Relaxed structures from a DFT study of these cases:
- tricarbonyl(trimethylenemethane)ruthenium adsorbed on a full inhibitor layer of 3-hexyne (bound by hexyne → C6H10*; 0.6 per nm²) on a disordered RuO2 layer on Ru(0001), with 3.8 OH per nm² (a model of ruthenium's native oxide)
- the reaction O-H* + Ru(tmm)(CO)3 → O-Ru(CO)3(tmm·H)* (Ru(tmm)(CO)3 = tricarbonyl(trimethylenemethane)ruthenium) at a full inhibitor layer of 3-hexyne (bound by hexyne → C6H10*; 0.6 per nm²) on a disordered RuO2 layer on Ru(0001), with 3.8 OH per nm² (a model of ruthenium's native oxide)
- the reaction Ru(tmm)(CO)3 → Ru(tmm)(CO)2* + CO (Ru(tmm)(CO)3 = tricarbonyl(trimethylenemethane)ruthenium) at a full inhibitor layer of 3-hexyne (bound by hexyne → C6H10*; 0.6 per nm²) on a disordered RuO2 layer on Ru(0001), with 3.8 OH per nm² (a model of ruthenium's native oxide)

They can include metastable forms and reference structures, such as a clean host or a free molecule. Learned potentials proposed many of the starting structures, and made any amorphous part.

A slab (C13H22O38Ru92, net moment 2.1 μB), relaxed in r2SCAN+rVV10 with the first 25 atoms held:
165
Lattice="13.485 0 0 -6.7425 11.6784 0 0 0 27.5" pbc="T T F"
Ru 1.348 0.779 6
Ru 4.045 0.779 6
Ru 6.742 0.779 6
Ru 9.439 0.779 6
Ru 12.136 0.779 6
Ru 0 3.114 6
Ru 2.697 3.114 6
Ru 5.394 3.114 6
Ru 8.091 3.114 6
Ru 10.788 3.114 6
Ru -1.349 5.45 6
Ru 1.348 5.45 6
Ru 4.045 5.45 6
Ru 6.742 5.45 6
Ru 9.439 5.45 6
Ru -2.697 7.786 6
Ru 0 7.786 6
Ru 2.697 7.786 6
Ru 5.394 7.786 6
Ru 8.091 7.786 6
Ru -4.046 10.121 6
Ru -1.349 10.121 6
Ru 1.348 10.121 6
Ru 4.045 10.121 6
Ru 6.742 10.121 6
Ru 5.387 1.553 8.021
Ru 1.338 3.9 8.03
Ru 4.035 3.896 8.041
Ru 6.748 3.889 8.046
Ru 9.435 3.881 8.015
Ru -2.68 6.229 8.021
Ru -0.015 6.245 8.031
Ru -4.046 8.546 8.049
Ru -1.348 8.568 8.049
Ru 1.356 8.564 8.038
Ru 6.745 8.556 8.018
Ru -5.376 10.917 8.038
Ru -2.701 10.888 8.04
Ru 0.004 1.539 8.066
Ru 8.094 1.545 8.059
Ru 10.78 1.546 8.072
Ru 2.666 1.567 8.068
Ru -1.362 3.894 8.054
Ru 2.735 6.228 8.059
Ru 5.405 6.207 8.087
Ru 8.073 6.24 8.059
Ru 4.076 8.587 8.068
Ru -0.001 10.89 8.066
Ru 2.715 10.888 8.102
Ru 5.392 10.915 8.07
Ru 9.443 5.431 10.03
Ru 1.338 5.528 10.031
Ru 6.68 0.754 10.111
Ru 4.029 0.873 10.096
Ru 5.461 3.062 10.088
Ru 8.088 3.056 10.096
Ru 10.744 3.096 10.06
Ru -0.041 3.192 10.074
Ru 2.56 3.158 10.148
Ru -2.693 7.74 10.093
Ru -0.016 7.798 10.111
Ru 2.78 7.786 10.1
Ru 8.164 7.781 10.148
Ru 1.254 10.027 10.148
Ru -3.99 10.074 10.109
Ru 6.82 10.248 10.057
Ru 1.316 0.834 10.217
Ru 12.163 0.812 10.179
Ru 9.425 0.854 10.195
Ru -1.303 5.441 10.163
Ru 4.115 5.448 10.196
Ru 6.775 5.359 10.15
Ru 5.431 7.699 10.157
Ru -1.299 10.123 10.159
Ru 4.254 10.057 10.281
O 2.609 10.781 11.384
O -0.582 4.288 11.771
O -2.753 9.888 11.833
O 8.778 2.226 11.923
O 9.489 5.123 11.937
O 6.514 0.626 12.039
O 4.006 1.347 11.966
O 1.192 6.106 11.998
O 2.228 3.478 12.116
O 5.69 7.42 12.082
O 2.985 7.993 12.071
O 11.883 1.118 12.204
Ru 4.149 3.33 12.18
O 8.419 7.661 12.181
Ru 6.823 8.963 12.24
O 5.084 9.984 12.226
O 1.299 1.038 12.25
O 6.871 4.837 12.303
O 4.21 5.321 12.412
Ru 6.531 11.389 12.381
Ru -3.903 11.546 12.359
Ru 6.782 2.534 12.501
Ru -3.007 8.041 12.644
Ru -2.146 5.497 12.701
Ru -0.281 7.512 12.679
Ru 1.679 9.394 12.665
Ru -0.834 10.471 12.773
O -5.387 10.288 12.908
Ru 0.874 4.562 13.147
O 10.969 3.651 13.239
Ru 2.667 6.474 13.24
Ru 8.288 5.857 13.262
Ru 5.778 6.049 13.467
O -1.44 8.72 13.589
Ru 9.28 2.778 13.741
Ru 12.066 2.109 13.809
O 5.164 2.69 13.763
O -0.55 5.847 13.779
O -3.384 6.521 13.831
O 1.297 7.849 13.817
O 0.747 10.606 13.769
O -2.437 11.311 13.864
O 0.108 3.052 14.042
H 4.568 0.543 14.088
H 7.678 0.777 14.093
O 7.61 1.746 14.237
O 8.438 4.279 14.341
O 12.935 0.321 14.386
H 5.379 3.389 14.43
O 4.282 7.041 14.431
O 2.316 4.914 14.578
O 7.174 6.959 14.659
H 3.909 9.36 14.745
H 3.234 11.086 14.832
H 5.511 11.444 14.794
O 10.525 1.941 14.871
O 5.755 4.849 15.086
H 4.167 6.618 15.294
C 3.646 10.225 15.347
H 1.891 5.255 15.378
H -4.565 8.654 15.535
C 7.183 6.46 15.929
C 6.433 5.329 16.125
H 7.478 9.186 16.396
H 7.041 2.674 16.479
C 8.395 8.601 16.49
C 4.346 10.441 16.581
O -0.07 11.257 16.592
O 1.603 6.863 16.661
H 4.987 8.375 16.718
C 1.905 7.96 16.82
C 0.883 10.666 16.809
H 10.211 0.718 16.894
H 9.047 6.596 16.921
C 8.101 7.154 16.88
H 8.331 3.619 17.22
H -4.457 9.07 17.243
Ru 2.508 9.72 17.226
C 7.289 3.311 17.329
C 4.699 9.25 17.291
C 6.366 4.536 17.385
C 3.852 11.512 17.387
H 5.332 4.21 17.529
H 7.676 7.104 17.886
H 7.193 2.724 18.244
H 6.634 5.171 18.232
H 5.143 9.343 18.275
H 4.27 11.649 18.377
C 2.173 9.579 19.096
O 2.014 9.516 20.228

A slab (C13H22O38Ru92, net moment 2.1 μB), relaxed in r2SCAN+rVV10 with the first 25 atoms held:
165
Lattice="13.485 0 0 -6.7425 11.6784 0 0 0 27.5" pbc="T T F"
Ru 1.348 0.779 6
Ru 4.045 0.779 6
Ru 6.742 0.779 6
Ru 9.439 0.779 6
Ru 12.136 0.779 6
Ru 0 3.114 6
Ru 2.697 3.114 6
Ru 5.394 3.114 6
Ru 8.091 3.114 6
Ru 10.788 3.114 6
Ru -1.349 5.45 6
Ru 1.348 5.45 6
Ru 4.045 5.45 6
Ru 6.742 5.45 6
Ru 9.439 5.45 6
Ru -2.697 7.786 6
Ru 0 7.786 6
Ru 2.697 7.786 6
Ru 5.394 7.786 6
Ru 8.091 7.786 6
Ru -4.046 10.121 6
Ru -1.349 10.121 6
Ru 1.348 10.121 6
Ru 4.045 10.121 6
Ru 6.742 10.121 6
Ru 5.387 1.552 8.021
Ru 1.338 3.9 8.03
Ru 4.035 3.896 8.041
Ru 6.748 3.889 8.046
Ru 9.435 3.881 8.015
Ru -2.68 6.229 8.021
Ru -0.015 6.244 8.031
Ru -4.046 8.546 8.048
Ru -1.347 8.568 8.05
Ru 1.357 8.564 8.038
Ru 6.746 8.556 8.019
Ru -5.376 10.918 8.037
Ru -2.701 10.887 8.04
Ru 0.003 1.54 8.066
Ru 8.095 1.545 8.059
Ru 10.78 1.546 8.073
Ru 2.667 1.568 8.068
Ru -1.362 3.894 8.054
Ru 2.736 6.228 8.059
Ru 5.406 6.207 8.087
Ru 8.073 6.24 8.059
Ru 4.076 8.587 8.068
Ru -0.001 10.89 8.066
Ru 2.714 10.888 8.103
Ru 5.392 10.915 8.07
Ru 9.443 5.431 10.03
Ru 1.338 5.529 10.031
Ru 6.681 0.754 10.111
Ru 4.029 0.874 10.096
Ru 5.461 3.061 10.087
Ru 8.088 3.055 10.096
Ru 10.745 3.097 10.06
Ru -0.041 3.193 10.075
Ru 2.561 3.159 10.148
Ru -2.692 7.741 10.092
Ru -0.015 7.797 10.112
Ru 2.78 7.786 10.099
Ru 8.164 7.78 10.148
Ru 1.253 10.027 10.149
Ru -3.993 10.073 10.108
Ru 6.821 10.251 10.058
Ru 1.317 0.837 10.212
Ru 12.163 0.811 10.181
Ru 9.425 0.855 10.195
Ru -1.304 5.441 10.162
Ru 4.116 5.448 10.197
Ru 6.776 5.359 10.15
Ru 5.431 7.698 10.157
Ru -1.299 10.122 10.162
Ru 4.255 10.056 10.281
O 2.61 10.781 11.383
O -0.58 4.289 11.771
O -2.749 9.89 11.83
O 8.775 2.228 11.924
O 9.489 5.124 11.937
O 6.514 0.628 12.04
O 4.003 1.349 11.965
O 1.193 6.108 11.998
O 2.228 3.479 12.117
O 5.692 7.418 12.081
O 2.986 7.994 12.07
O 1.296 1.036 12.245
O 11.881 1.115 12.206
Ru 4.149 3.332 12.179
O 8.42 7.662 12.18
Ru 6.823 8.962 12.241
O 5.082 9.981 12.228
O 6.872 4.835 12.306
O 4.211 5.322 12.412
Ru 6.528 11.385 12.383
Ru -3.904 11.546 12.356
Ru 6.781 2.538 12.502
Ru -3.005 8.043 12.643
Ru -2.145 5.499 12.701
Ru -0.279 7.513 12.679
Ru 1.679 9.396 12.665
Ru -0.832 10.476 12.774
O -5.387 10.288 12.909
Ru 0.876 4.563 13.147
O 10.97 3.651 13.238
Ru 2.669 6.476 13.24
Ru 8.29 5.859 13.263
Ru 5.78 6.049 13.468
O -1.439 8.722 13.587
Ru 9.28 2.78 13.741
Ru 12.067 2.11 13.808
O 5.161 2.691 13.763
O -0.548 5.848 13.779
O -3.382 6.524 13.831
O 1.299 7.85 13.818
O 0.748 10.607 13.771
O -2.438 11.313 13.863
O 0.109 3.054 14.04
H 4.566 0.547 14.083
H 7.678 0.78 14.094
O 7.609 1.749 14.237
O 8.441 4.282 14.344
O 12.939 0.326 14.388
H 5.375 3.39 14.43
O 4.285 7.045 14.429
O 2.32 4.913 14.575
O 7.174 6.957 14.664
H 3.925 9.364 14.748
H 3.237 11.085 14.831
H 5.518 11.45 14.802
O 10.525 1.939 14.866
O 5.754 4.848 15.086
H 4.169 6.627 15.294
C 3.655 10.228 15.349
H 1.899 5.252 15.378
H -4.441 8.542 15.534
C 7.175 6.461 15.934
C 6.427 5.328 16.126
H 7.579 9.19 16.27
H 6.89 2.637 16.473
C 8.458 8.569 16.455
C 4.355 10.454 16.581
O -0.069 11.23 16.599
O 1.642 6.854 16.669
H 5.017 8.396 16.721
C 1.936 7.953 16.828
C 0.89 10.648 16.812
H 10.201 0.724 16.891
C 8.07 7.163 16.902
H 8.98 6.564 17.038
H 8.255 3.51 17.161
H -4.419 9.051 17.219
Ru 2.524 9.718 17.23
C 7.201 3.264 17.309
C 4.721 9.268 17.293
C 6.353 4.54 17.389
C 3.851 11.522 17.386
H 5.306 4.273 17.567
H 7.581 7.195 17.88
H 7.103 2.688 18.23
H 6.682 5.16 18.225
H 5.164 9.368 18.277
H 4.267 11.665 18.375
C 2.192 9.58 19.101
O 2.04 9.52 20.234

A slab (C13H22O38Ru92, net moment 0.4 μB), relaxed in r2SCAN+rVV10 with the first 25 atoms held:
165
Lattice="13.485 0 0 -6.7425 11.6784 0 0 0 27.5" pbc="T T F"
Ru 1.348 0.779 6
Ru 4.045 0.779 6
Ru 6.742 0.779 6
Ru 9.439 0.779 6
Ru 12.136 0.779 6
Ru 0 3.114 6
Ru 2.697 3.114 6
Ru 5.394 3.114 6
Ru 8.091 3.114 6
Ru 10.788 3.114 6
Ru -1.349 5.45 6
Ru 1.348 5.45 6
Ru 4.045 5.45 6
Ru 6.742 5.45 6
Ru 9.439 5.45 6
Ru -2.697 7.786 6
Ru 0 7.786 6
Ru 2.697 7.786 6
Ru 5.394 7.786 6
Ru 8.091 7.786 6
Ru -4.046 10.121 6
Ru -1.349 10.121 6
Ru 1.348 10.121 6
Ru 4.045 10.121 6
Ru 6.742 10.121 6
Ru 5.388 1.551 8.016
Ru 1.335 3.9 8.023
Ru 4.039 3.898 8.037
Ru 6.748 3.894 8.04
Ru 9.438 3.888 8.019
Ru -2.683 6.227 8.024
Ru -0.02 6.245 8.032
Ru -1.35 8.568 8.047
Ru 1.356 8.562 8.037
Ru 6.745 8.56 8.03
Ru -5.376 10.918 8.039
Ru -2.702 10.887 8.039
Ru 0.002 1.541 8.07
Ru 8.096 1.543 8.055
Ru 10.786 1.542 8.076
Ru 2.666 1.565 8.061
Ru -1.36 3.897 8.055
Ru 2.736 6.231 8.056
Ru 5.407 6.209 8.088
Ru 8.077 6.243 8.067
Ru -4.049 8.547 8.052
Ru 4.078 8.588 8.069
Ru -0.001 10.889 8.064
Ru 2.718 10.888 8.104
Ru 5.397 10.913 8.068
Ru 9.446 5.43 10.048
Ru 1.34 5.528 10.021
Ru 6.68 0.752 10.106
Ru 4.029 0.869 10.086
Ru 5.466 3.06 10.076
Ru 8.091 3.063 10.074
Ru 10.74 3.094 10.061
Ru -0.036 3.191 10.072
Ru 2.573 3.161 10.122
Ru -2.696 7.736 10.091
Ru -0.022 7.8 10.109
Ru 2.783 7.792 10.097
Ru 1.253 10.026 10.143
Ru -3.983 10.069 10.117
Ru 6.831 10.259 10.072
Ru 1.319 0.839 10.205
Ru 12.168 0.84 10.215
Ru 9.422 0.855 10.189
Ru 4.117 5.448 10.193
Ru 6.78 5.357 10.15
Ru -1.304 5.451 10.187
Ru 5.428 7.699 10.17
Ru 8.164 7.78 10.168
Ru -1.299 10.127 10.153
Ru 4.251 10.059 10.28
O 2.602 10.782 11.378
O -0.599 4.299 11.76
O -2.806 9.856 11.849
O 8.766 2.255 11.903
O 6.491 0.628 12.032
O 3.981 1.331 11.954
O 9.523 5.06 11.961
O 1.2 6.121 11.974
O 2.254 3.498 12.082
O 5.695 7.411 12.092
O 2.995 8.011 12.065
O 1.281 1.034 12.239
O 11.902 1.179 12.16
Ru 4.164 3.315 12.164
O 8.418 7.629 12.215
Ru 6.821 8.964 12.248
O 5.071 9.982 12.222
O 6.88 4.812 12.32
O 4.22 5.313 12.4
Ru 6.459 11.429 12.392
Ru -3.936 11.535 12.367
Ru 6.733 2.545 12.484
Ru -3.002 7.996 12.638
Ru -2.125 5.445 12.744
Ru -0.282 7.504 12.681
Ru 1.669 9.397 12.661
Ru -0.861 10.462 12.766
O -5.44 10.314 12.951
Ru 0.906 4.564 13.114
Ru 2.671 6.484 13.228
Ru 8.304 5.815 13.292
O 11.001 3.621 13.472
Ru 5.782 6.03 13.469
O -1.45 8.704 13.585
Ru 9.223 2.79 13.715
O 5.133 2.646 13.754
O -0.509 5.836 13.793
O -3.375 6.492 13.838
O 1.305 7.852 13.816
O 0.724 10.602 13.756
O 0.245 3.059 13.86
O -2.455 11.305 13.861
H 4.543 0.544 14.067
H 7.672 0.788 14.058
O 7.548 1.753 14.194
Ru 12.129 2.1 14.179
O 12.836 0.32 14.372
H 5.34 3.348 14.426
O 4.285 7.024 14.42
O 8.493 4.263 14.474
O 10.234 1.612 14.63
O 2.311 4.931 14.583
O 7.175 6.882 14.732
O 5.721 4.775 15.04
H 6.306 9.391 15.093
H 4.63 9.988 15.09
O 2.742 1.781 15.347
H 1.82 5.267 15.345
H 4.167 6.604 15.284
C 1.674 1.471 15.613
C 5.447 9.641 15.72
H -4.292 8.209 15.773
C -1.366 2.776 15.964
C 7.105 6.353 15.991
C 6.353 5.217 16.121
Ru -0.035 0.913 16.218
H 5.131 8.715 16.209
H -3.609 6.706 16.376
H 7.122 2.604 16.474
C -4.246 7.549 16.642
H -5.587 10.065 16.734
O -1.742 3.534 16.757
C 5.811 10.609 16.799
H 3.92 11.615 16.754
C 7.845 7.083 17.058
C 7.173 10.701 17.23
C 4.888 11.562 17.238
C 6.22 4.379 17.349
C 7.239 3.232 17.358
H 8.258 3.622 17.354
H 5.204 3.974 17.369
H 7.253 7.957 17.366
H -3.776 8.1 17.458
C 0.36 1.72 17.854
H 7.914 6.437 17.935
H 11.7 0.321 18.226
H 7.105 2.613 18.247
H 6.339 4.999 18.239
H -6.086 10.914 18.268
O 0.604 2.235 18.849

A slab (C13H22O38Ru92, net moment 0.5 μB), relaxed in r2SCAN+rVV10 with the first 25 atoms held:
165
Lattice="13.485 0 0 -6.7425 11.6784 0 0 0 27.5" pbc="T T F"
Ru 1.348 0.779 6
Ru 4.045 0.779 6
Ru 6.742 0.779 6
Ru 9.439 0.779 6
Ru 12.136 0.779 6
Ru 0 3.114 6
Ru 2.697 3.114 6
Ru 5.394 3.114 6
Ru 8.091 3.114 6
Ru 10.788 3.114 6
Ru -1.349 5.45 6
Ru 1.348 5.45 6
Ru 4.045 5.45 6
Ru 6.742 5.45 6
Ru 9.439 5.45 6
Ru -2.697 7.786 6
Ru 0 7.786 6
Ru 2.697 7.786 6
Ru 5.394 7.786 6
Ru 8.091 7.786 6
Ru -4.046 10.121 6
Ru -1.349 10.121 6
Ru 1.348 10.121 6
Ru 4.045 10.121 6
Ru 6.742 10.121 6
Ru 5.388 1.551 8.017
Ru 1.334 3.901 8.023
Ru 4.039 3.898 8.037
Ru 6.748 3.894 8.04
Ru 9.438 3.888 8.019
Ru -2.683 6.227 8.024
Ru -0.02 6.245 8.032
Ru -1.35 8.567 8.047
Ru 1.355 8.562 8.037
Ru 6.745 8.56 8.031
Ru -5.376 10.918 8.039
Ru -2.702 10.887 8.039
Ru 0.001 1.541 8.07
Ru 8.096 1.543 8.055
Ru 10.786 1.541 8.076
Ru 2.666 1.564 8.06
Ru -1.36 3.897 8.055
Ru 2.736 6.231 8.056
Ru 5.407 6.209 8.088
Ru 8.077 6.243 8.067
Ru -4.049 8.547 8.053
Ru 4.078 8.588 8.069
Ru -0.001 10.889 8.064
Ru 2.719 10.889 8.104
Ru 5.398 10.913 8.069
Ru 9.446 5.43 10.049
Ru 1.34 5.528 10.021
Ru 6.68 0.752 10.106
Ru 4.029 0.868 10.085
Ru 5.465 3.06 10.077
Ru 8.091 3.063 10.074
Ru 10.74 3.094 10.06
Ru -0.036 3.19 10.072
Ru 2.572 3.16 10.121
Ru -2.696 7.735 10.091
Ru -0.022 7.801 10.109
Ru 2.782 7.791 10.097
Ru 1.253 10.025 10.143
Ru -3.98 10.068 10.118
Ru 6.831 10.258 10.073
Ru 1.319 0.839 10.203
Ru 12.168 0.84 10.216
Ru 9.422 0.855 10.189
Ru 4.116 5.448 10.192
Ru 6.779 5.356 10.15
Ru -1.303 5.452 10.187
Ru 5.428 7.699 10.17
Ru 8.163 7.78 10.169
Ru -1.299 10.129 10.15
Ru 4.25 10.059 10.28
O 2.602 10.781 11.379
O -0.601 4.299 11.759
O 8.765 2.255 11.904
O -2.813 9.854 11.853
O 6.49 0.626 12.032
O 3.979 1.328 11.954
O 9.52 5.059 11.961
O 1.199 6.121 11.974
O 2.254 3.496 12.081
O 5.694 7.41 12.092
O 2.994 8.01 12.065
O 1.278 1.031 12.238
O 11.899 1.178 12.16
Ru 4.163 3.311 12.165
O 8.416 7.628 12.217
Ru 6.819 8.963 12.249
O 5.068 9.98 12.222
O 6.878 4.811 12.32
O 4.219 5.311 12.4
Ru 6.455 11.427 12.391
Ru -3.94 11.533 12.37
Ru 6.732 2.542 12.484
Ru -3.005 7.994 12.64
Ru -2.127 5.444 12.744
Ru -0.283 7.503 12.68
Ru 1.666 9.396 12.66
Ru -0.865 10.459 12.766
O -5.445 10.314 12.953
Ru 0.905 4.563 13.113
Ru 2.669 6.483 13.228
Ru 8.301 5.813 13.293
O 11 3.621 13.471
Ru 5.78 6.027 13.469
O -1.453 8.702 13.587
Ru 9.222 2.788 13.716
O 5.132 2.642 13.754
O -0.51 5.835 13.793
O -3.377 6.49 13.839
O 1.303 7.85 13.816
O 0.721 10.599 13.756
O 0.244 3.057 13.855
O -2.458 11.302 13.863
H 4.54 0.541 14.07
H 7.671 0.785 14.058
O 7.548 1.749 14.194
Ru 12.128 2.102 14.18
O 12.83 0.32 14.37
H 5.338 3.344 14.425
O 4.283 7.02 14.421
O 8.488 4.26 14.474
O 10.233 1.617 14.639
O 2.309 4.928 14.583
O 7.172 6.876 14.736
O 5.714 4.77 15.037
H 6.252 9.376 15.088
H 4.597 10.028 15.079
O 2.74 1.768 15.344
H 1.818 5.262 15.346
H 4.165 6.596 15.283
C 1.67 1.459 15.611
C 5.399 9.652 15.712
H -4.279 8.181 15.786
C -1.353 2.785 15.961
C 7.098 6.344 15.994
C 6.343 5.21 16.121
Ru -0.039 0.907 16.216
H 5.048 8.737 16.197
H -3.619 6.667 16.385
H 7.096 2.595 16.469
C -4.245 7.519 16.653
H -5.615 10.045 16.701
O -1.709 3.552 16.753
C 5.788 10.608 16.793
H 3.909 11.635 16.774
C 7.838 7.071 17.063
C 7.156 10.684 17.21
C 4.882 11.57 17.247
C 6.2 4.371 17.347
C 7.209 3.216 17.358
H 8.231 3.598 17.366
H 5.181 3.973 17.362
H 7.254 7.952 17.363
H -3.769 8.059 17.472
C 0.368 1.706 17.853
H 7.894 6.428 17.943
H 11.709 0.322 18.237
H 7.061 2.593 18.241
H 6.32 4.989 18.239
H -6.09 10.887 18.247
O 0.618 2.213 18.85

A slab (C13H22O38Ru92, net moment 0.5 μB), relaxed in r2SCAN+rVV10 with the first 25 atoms held:
165
Lattice="13.485 0 0 -6.7425 11.6784 0 0 0 27.5" pbc="T T F"
Ru 1.348 0.779 6
Ru 4.045 0.779 6
Ru 6.742 0.779 6
Ru 9.439 0.779 6
Ru 12.136 0.779 6
Ru 0 3.114 6
Ru 2.697 3.114 6
Ru 5.394 3.114 6
Ru 8.091 3.114 6
Ru 10.788 3.114 6
Ru -1.349 5.45 6
Ru 1.348 5.45 6
Ru 4.045 5.45 6
Ru 6.742 5.45 6
Ru 9.439 5.45 6
Ru -2.697 7.786 6
Ru 0 7.786 6
Ru 2.697 7.786 6
Ru 5.394 7.786 6
Ru 8.091 7.786 6
Ru -4.046 10.121 6
Ru -1.349 10.121 6
Ru 1.348 10.121 6
Ru 4.045 10.121 6
Ru 6.742 10.121 6
Ru 5.387 1.55 8.016
Ru 1.336 3.9 8.025
Ru 4.037 3.898 8.04
Ru 6.748 3.895 8.037
Ru 9.438 3.888 8.018
Ru -2.68 6.228 8.023
Ru -0.018 6.245 8.033
Ru -1.349 8.566 8.047
Ru 1.356 8.562 8.037
Ru 6.747 8.558 8.026
Ru -5.377 10.919 8.039
Ru -2.703 10.887 8.039
Ru 0.003 1.536 8.076
Ru 8.095 1.542 8.053
Ru 10.787 1.542 8.076
Ru 2.663 1.565 8.064
Ru -1.361 3.899 8.055
Ru 2.736 6.23 8.058
Ru 5.407 6.211 8.088
Ru 8.077 6.243 8.065
Ru -4.047 8.547 8.051
Ru 4.077 8.588 8.069
Ru -0.002 10.889 8.064
Ru 2.718 10.887 8.104
Ru 5.393 10.919 8.067
Ru 9.449 5.431 10.043
Ru 1.34 5.527 10.028
Ru 6.678 0.753 10.104
Ru 4.026 0.872 10.09
Ru 5.475 3.058 10.073
Ru 8.089 3.062 10.068
Ru 10.741 3.096 10.062
Ru -0.036 3.193 10.073
Ru 2.567 3.157 10.128
Ru 6.779 5.357 10.149
Ru -2.694 7.738 10.091
Ru -0.018 7.799 10.112
Ru 2.78 7.791 10.095
Ru 1.251 10.027 10.144
Ru -3.982 10.071 10.115
Ru 6.819 10.25 10.059
Ru 1.315 0.841 10.24
Ru 12.163 0.843 10.224
Ru 9.42 0.858 10.189
Ru -1.3 5.452 10.194
Ru 4.118 5.454 10.197
Ru 5.436 7.709 10.162
Ru 8.166 7.783 10.164
Ru -1.302 10.126 10.153
Ru 4.248 10.063 10.277
O 2.6 10.783 11.38
O -0.589 4.292 11.759
O 8.75 2.236 11.883
O -2.8 9.861 11.854
O 6.484 0.633 12.031
O 3.993 1.349 11.957
O 9.525 5.057 11.951
O 1.216 6.097 11.994
Ru 4.175 3.339 12.148
O 2.255 3.502 12.095
O 5.708 7.422 12.087
O 2.994 8.026 12.057
O 11.933 1.19 12.193
O 8.429 7.636 12.205
Ru 6.833 8.971 12.246
O 5.085 9.999 12.217
O 1.297 1.072 12.267
O 6.871 4.816 12.314
O 4.233 5.331 12.4
Ru 6.483 11.442 12.369
Ru -3.924 11.552 12.361
Ru 6.724 2.55 12.495
Ru -2.991 7.993 12.638
Ru -2.122 5.435 12.744
Ru -0.267 7.485 12.681
Ru 1.663 9.397 12.659
Ru -0.861 10.465 12.764
O -5.426 10.33 12.923
Ru 0.91 4.532 13.131
Ru 2.701 6.497 13.226
Ru 8.307 5.814 13.269
O 10.995 3.572 13.366
Ru 5.791 6.052 13.474
O -1.435 8.698 13.576
Ru 9.219 2.761 13.692
O 5.122 2.691 13.775
O -0.508 5.822 13.798
O -3.373 6.488 13.835
O 1.318 7.846 13.811
O 0.72 10.6 13.758
O 0.213 3.057 13.878
O -2.447 11.322 13.866
H 4.567 0.559 14.058
H 7.664 0.776 14.067
O 7.544 1.742 14.199
Ru 12.097 2.113 14.179
O 12.72 0.143 14.397
H 5.337 3.4 14.434
O 8.477 4.246 14.426
O 4.316 7.093 14.403
O 2.363 4.913 14.549
O 10.233 1.556 14.595
H 5.157 11.334 14.566
O 7.219 6.897 14.692
H 1.465 0.938 14.953
O 5.724 4.838 15.079
H 1.931 5.251 15.346
H 4.208 6.747 15.3
H 2.539 2.163 15.821
C 1.73 1.444 15.873
C -1.74 3.157 15.876
C 7.237 6.349 15.943
H 8.265 8.927 15.977
O 10.944 3.962 16.147
C 6.434 5.254 16.123
H 6.676 11.157 16.301
H 7.13 2.611 16.472
H 9.231 6.669 16.494
Ru -0.13 2.279 16.909
C 8.234 6.944 16.866
C 0.44 4.075 16.953
C 8.13 8.467 16.957
C 1.392 0.851 17.119
O 0.867 5.136 17.09
C 0.217 0.046 17.175
C 7.315 3.249 17.337
H 8.346 3.602 17.271
H 7.152 8.767 17.339
H 5.311 4.066 17.445
C 6.339 4.432 17.363
H -4.589 8.867 17.622
H 8.132 6.485 17.851
H 6.637 11.358 18.142
C 1.533 1.729 18.248
H 2.333 2.459 18.245
H 7.208 2.65 18.243
H 6.531 5.059 18.236
C 12.095 2.277 18.33
H 1.21 1.385 19.222
O 11.403 2.244 19.24
